When CrB-type SrSi in Cmcm is calculated with r2SCAN, the 3p orbital population per Si atom (occupied states) is 3.6 and the occupied Si 3p band centre relative to E_F is -2.57 eV.
We ran r2SCAN on Pt7Co5 in Cm and found that its 3d orbital population per Co atom (occupied states) is 7.6, its occupied Co 3d band centre relative to E_F is -2.85 eV, its 5d orbital population per Pt atom (occupied states) is 9.0 and its occupied Pt 5d band centre relative to E_F is -3.63 eV.
We ran r2SCAN on ZnRh2Cr in P4/mmm and found that its 3d orbital population per Cr atom (occupied states) is 4.8, its occupied Cr 3d band centre relative to E_F is -2.32 eV, its 4d orbital population per Rh atom (occupied states) is 8.5, its occupied Rh 4d band centre relative to E_F is -2.81 eV, its 3d orbital population per Zn atom (occupied states) is 10 and its occupied Zn 3d band centre relative to E_F is -7.17 eV.
When CuPS in Pnma is calculated with r2SCAN, the 3d orbital population per Cu atom (occupied states) is 9.7, the occupied Cu 3d band centre relative to E_F is -2.99 eV, the 3p orbital population per P atom (occupied states) is 3.3, the 3p orbital population per S atom (occupied states) is 4.7 and the occupied S 3p band centre relative to E_F is -4.87 eV.
We ran r2SCAN+U on IrFeBaO6 in P312 and found that its 2p orbital population per O atom (occupied states) is 4.9 and its occupied O 2p band centre relative to E_F is -3.31 eV.
We ran r2SCAN+rVV10 on ZnRbSbTe3 in Cmcm and found that its 4p orbital population per Rb atom (occupied states) is 6.0, its occupied Rb 4p band centre relative to E_F is -11.57 eV, its 3d orbital population per Zn atom (occupied states) is 10, its occupied Zn 3d band centre relative to E_F is -7.15 eV, its 5s orbital population per Sb atom (occupied states) is 1.9 and its occupied Sb 5s band centre relative to E_F is -8.83 eV.
When ZnPtSr6 in P-31c is calculated with r2SCAN, the 5d orbital population per Pt atom (occupied states) is 9.6, the occupied Pt 5d band centre relative to E_F is -3.17 eV, the 3d orbital population per Zn atom (occupied states) is 10 and the occupied Zn 3d band centre relative to E_F is -7.53 eV.
When CaPa2MoO8 in Cmmm is calculated with r2SCAN, the 2p orbital population per O atom (occupied states) is 4.7 and the DOS-weighted average of E − E_VBM over occupied O 2p states is -4.36 eV.
We ran r2SCAN on Mo2WTa2Si3 in Ibam and found that its 5d orbital population per Ta atom (occupied states) is 4.2, its occupied Ta 5d band centre relative to E_F is -2.97 eV, its 5d orbital population per W atom (occupied states) is 5.1, its occupied W 5d band centre relative to E_F is -3.28 eV, its 4d orbital population per Mo atom (occupied states) is 5.4 and its occupied Mo 4d band centre relative to E_F is -2.85 eV.
We ran r2SCAN on AlFe5Si4 in P4/mmm and found that its 3d orbital population per Fe atom (occupied states) is 7.2, its occupied Fe 3d band centre relative to E_F is -1.92 eV, its 3p orbital population per Al atom (occupied states) is 2.3, its occupied Al 3p band centre relative to E_F is -4.35 eV, its 3p orbital population per Si atom (occupied states) is 2.8 and its occupied Si 3p band centre relative to E_F is -5.51 eV.
When V3O5F in Pm is calculated with r2SCAN+U, the 3d orbital population per V atom (occupied states) is 3.0, the DOS-weighted average of E − E_VBM over occupied V 3d states is -3.45 eV, the 2p orbital population per O atom (occupied states) is 4.9, the DOS-weighted average of E − E_VBM over occupied O 2p states is -4.39 eV, the 2p orbital population per F atom (occupied states) is 5.6 and the DOS-weighted average of E − E_VBM over occupied F 2p states is -6.57 eV.
We ran r2SCAN on Fe3CrTi4 in P4/mmm and found that its 3d orbital population per Ti atom (occupied states) is 2.9, its occupied Ti 3d band centre relative to E_F is -2.07 eV, its 3d orbital population per Cr atom (occupied states) is 5.2, its occupied Cr 3d band centre relative to E_F is -1.60 eV, its 3d orbital population per Fe atom (occupied states) is 7.0 and its occupied Fe 3d band centre relative to E_F is -1.86 eV.
When SnCu5 in F-43m is calculated with r2SCAN, the 3d orbital population per Cu atom (occupied states) is 9.8, the occupied Cu 3d band centre relative to E_F is -2.95 eV, the 5s orbital population per Sn atom (occupied states) is 1.6, the occupied Sn 5s band centre relative to E_F is -7.58 eV, the 5p orbital population per Sn atom (occupied states) is 3.2 and the occupied Sn 5p band centre relative to E_F is -3.93 eV.
We ran r2SCAN on rhombohedral tetraaluminium tricarbide and found that its 3p orbital population per Al atom (occupied states) is 1.5, its 2p orbital population per C atom (occupied states) is 3.9 and its DOS-weighted average of E − E_VBM over occupied C 2p states is -2.95 eV.
We ran r2SCAN on Sr2PdH6 in I4/mmm and found that its 4d orbital population per Pd atom (occupied states) is 9.2, its occupied Pd 4d band centre relative to E_F is -4.16 eV, its 1s orbital population per H atom (occupied states) is 1.4 and its occupied H 1s band centre relative to E_F is -4.07 eV.
When LiCo5Se8 in F-43m is calculated with r2SCAN, the 3d orbital population per Co atom (occupied states) is 7.7, the occupied Co 3d band centre relative to E_F is -1.77 eV, the 4p orbital population per Se atom (occupied states) is 4.5 and the occupied Se 4p band centre relative to E_F is -3.47 eV.